DFT results

compound	symmetry	method	result
BaBe2V2O8	P-3	r2SCAN+rVV10	density 3.88 g/cm³; energy above competing phases 100 meV/atom; cohesive energy 6.10 eV/atom
CsCuBr3	I4/mcm	HSEsol	density 4.85 g/cm³